Simulation summary

formula & space group & theory & formation energy per atom [eV atom⁻¹] & experimental value \\
\hline
CdInAsS & R3m & HSE06+D3 & -0.49 & - \\
TaC & P63/mmc & r²SCAN & -0.68 & TaC (Fm-3m): formation enthalpy -35 kcal/mol (298 K) \\
Sc4P3 & R-3m & r²SCAN & -1.43 & - \\
Co$_3$ZnSi$_2$ & P4/mmm & r²SCAN & -0.32 & - \\